Computed values

[PBE] intermetallic NiCuAl2 [P4/mmm]: average volume per atom = 12.7 Å³ per atom
[rev-vdW-DF2] SnMoSe4 (tin molybdenum selenide) [P-6m2]: electronic DOS in a window of about ±0.2 eV centered on the Fermi energy = 0.329 states/eV per atom